With hybrid DFT (HSE06), we obtain for Li2SiAs2 [Fdd2, no. 43] a calculated smallest direct gap of 1.71 eV.
Calculations on CsMg6Se6Br [Imm2, no. 44] with r2SCANh yield a calculated smallest direct gap of 3.81 eV, a crystal density of 3.47 g cm⁻³ and a ΔE vs. competing phases of 44 meV atom⁻¹.
With DFT (r2SCAN), we obtain for LiSrCu2F7 [P1] a calculated smallest direct gap of 1.42 eV.
With hybrid DFT (HSE06), we obtain for NaGaSn2 [C2221] a calculated smallest direct gap of 0.89 eV.
With hybrid DFT (HSE06), we obtain for RbRaBr3 [Pnma, no. 62] a calculated smallest direct gap of 5.12 eV.
With hybrid DFT (HSE06), we obtain for Ca3Mg3Sb4 [R-3m] a calculated smallest direct gap of 1.45 eV.
With hybrid DFT (HSE06), we obtain for CsSbI6 [C2/c, no. 15] a calculated smallest direct gap of 0.95 eV.
With HSEsol, we obtain for Rb2HgSnTe4 [I-42m, no. 121] a calculated smallest direct gap of 1.66 eV, a crystal density of 5.85 g cm⁻³ and a ΔE vs. competing phases of -25 meV atom⁻¹.